Computed values

MVS predicts that kyanite (Al2SiO5) (biaxial ε∥ = -2.4%, (100) plane) has a theoretical smallest direct gap of 7.447 eV. As measured, unstrained Al2SiO5 (kyanite, P-1) has a band gap of 9.4 eV (300 K, normal-incidence specular reflectance).
PBEsol gives scheelite-type calcium tungsten oxide (+1.5% strain applied along the [001] axis) a theoretical smallest direct gap of 4.045 eV.
WC gives orthorhombic PtRb2BrCl2I (Amm2, no. 38) a theoretical smallest direct gap of 1.485 eV.
r2SCAN+D4 gives Si2HCl5 (P21/c) (+3.6% uniaxial strain along [001], other dimensions held) a theoretical smallest direct gap of 5.450 eV.
RS-DDH predicts that monoclinic NaSnCl3 (sodium tin trichloride) (Pm, no. 6) has a theoretical smallest direct gap of 5.529 eV.
AM05 predicts that trigonal ScGaIn4N6 (P3, no. 143) has a theoretical smallest direct gap of 0.959 eV.
GW (G0W0@PBEsol) gives rhombohedral InLaS2 (R-3m, no. 166) (biaxial ε∥ = +1.5%, (0001) plane) a theoretical smallest direct gap of 2.530 eV.
mTASK predicts that C12H14Cl2P2O8 (P-1) has a theoretical smallest direct gap of 4.159 eV.
MN12-SX predicts that rocksaline WMgN2 (biaxial ε∥ = +2%, (0001) plane) has a theoretical smallest direct gap of 2.446 eV.
revM06 gives tetragonal GaCd2LiSe4 (I-4, no. 82) a theoretical smallest direct gap of 3.683 eV.
B1WC predicts that CdHgZn4S6 (P3m1) has a theoretical smallest direct gap of 1.725 eV.
SCAN0 predicts that monoclinic SnCdMg4S6 (P2/m, no. 10) (lattice fixed to that of Mg4CdZnS6) has a theoretical smallest direct gap of 3.503 eV.
HSE06 predicts that orthorhombic Al5InPAs5 (Pmm2, no. 25) has a theoretical smallest direct gap of 2.049 eV.
DSH predicts that monoclinic Bi2Te3O10 (C2/c, no. 15) (biaxial ε∥ = -2.25%, (001) plane) has a theoretical smallest direct gap of 4.912 eV.
PBE0 predicts that cubic RbCs2SbF6 (Fm-3m, no. 225) has a theoretical smallest direct gap of 6.025 eV and a median energy of the optical transitions of 14.14 eV.
HISS gives anhydrous phase B (Mg14Si5O24) a theoretical smallest direct gap of 7.941 eV.
AM05 gives orthorhombic ordered Mg0.5Cd0.5S (Pmc21, no. 26) a theoretical smallest direct gap of 2.300 eV.
HSE06 predicts that tetragonal TiGeO4 (I-4, no. 82) (lattice fixed to that of SiGeO4) has a theoretical smallest direct gap of 6.341 eV, a shear modulus (Hill average) of 6.96 GPa, a Young's modulus (Hill average) of 19.12 GPa, an elastic constant C11 of 44.17 GPa, an elastic constant C12 of 5.93 GPa and an elastic constant C13 of 23.41 GPa.
TASK predicts that tetragonal YbFCl (P4/nmm, no. 129) (6 GPa) (remark: 4f levels left out) has a theoretical smallest direct gap of 7.519 eV.
HSE06 predicts that orthorhombic In2Al3As3Bi2 (Imm2, no. 44) has a theoretical smallest direct gap of 0.220 eV.
HSE06+D3 gives triclinic C6H12S2 (P-1, no. 2) a theoretical smallest direct gap of 3.441 eV.
HSEsol gives monoclinic CuAuO (P21/m, no. 11) (+1% (100) biaxial strain, out-of-plane dimension fixed) a theoretical smallest direct gap of 1.401 eV.
vdW-DF-C09 gives rhombohedral AuRbF6 (R-3, no. 148) (biaxial ε∥ = -0.5%, (0001) plane) a theoretical smallest direct gap of 1.915 eV.
optB86b-vdW gives Cs4CdZnSn2 (C2/m) a theoretical smallest direct gap of 0.414 eV.